First-principles data

At the DFT-LDA level, the (100) facet of ZrAu₂Al₂ in #129 (4.1 Å thick film) (remark: doubtful: it includes the strain energy of another functional's geometry) shows a surface energy of 1.6 J/m2.
According to vdW-DF-C09, the (110) facet of Ag₄CuZn₅ in #123 (8.3 Å thick film) (remark: doubtful: it includes the strain energy of another functional's geometry) has a surface energy of 1.6 J/m2.
According to PET-OMat-S (machine-learned potential), the (110) facet of Ti₄Fe₅Ga in #123 (4.1 Å thick film) has a surface energy of 2.1 J/m2.
According to HISS, the (001) facet of Ti₂Ge in #139 (7.1 Å thick film) (remark: doubtful: it includes the strain energy of another functional's geometry) has a surface energy of 1.7 J/m2.
At the HSE level, the (001) facet of PtPd₄Cu₄ in #139 (5.6 Å thick film) (remark: doubtful: it includes the strain energy of another functional's geometry) shows a surface energy of 1.5 J/m2.
According to PET-OMat-S (machine-learned potential), the (001) facet of CaPd₄Ge₂ in #136 (5.8 Å thick film) has a surface energy of 1.2 J/m2.
At the DFT-LDA level, the (100) facet of TiCoGe₂ in #129 (3.7 Å thick film) (remark: doubtful: it includes the strain energy of another functional's geometry) shows a surface energy of 1.6 J/m2.
According to PET-MAD-S 1.6 (machine-learned potential), the (100) facet of BZrN₂Cl in #119 (7.8 Å thick film) has a surface energy of 0.6 J/m2.
According to HSE, the (100) surface of Ca2Pd3Sb2 in C2/m (5.0 Å film) (remark: doubtful: it includes the strain energy of another functional's geometry) has a surface energy of 0.8 J/m2.
At the r²SCAN level, the (010) facet of K₅H₃F₂ in #12 (7.7 Å thick film) shows a surface energy of 0.4 J/m2.
At the GGA-PBEsol level, the (100) facet of BaAu₂GaGe in #129 (4.6 Å thick film) shows a surface energy of 0.8 J/m2.
According to SevenNet-l3i5 (machine-learned potential), the (010) facet of HfPt₃Pd₄ in #71 (9.9 Å thick film) has a surface energy of 1.5 J/m2.
According to GGA-PBEsol, the (110) surface of Ta2WAl in P4/mmm (4.7 Å film) has a surface energy of 2.3 J/m2.
At the SevenNet-0 (machine-learned potential) level, the (100) surface of Ba2IrO4 in I4/mmm (10.0 Å film) shows a surface energy of 0.7 J/m2.
At the EAM (force field) level, the (110) facet of ordered TaW₀.₅Mo₀.₅ in #99 (6.8 Å thick film) shows a surface energy of 2.1 J/m2.
At the EAM (force field) level, the (001) facet of Ta₂Pt₄Ni₃ in #12 (22.6 Å thick film) shows a surface energy of 2.1 J/m2.